Calculated properties

Q: What does DFT (r2SCAN) give for La6Si2ON (Fm-3m)?
A: The density of states at the Fermi level is 0.71 per eV per atom.

Q: What does DFT (r2SCAN) give for RbSm2CuS4 (No. 63)?
A: The energy offset between the first and second valence bands is 0.00 eV.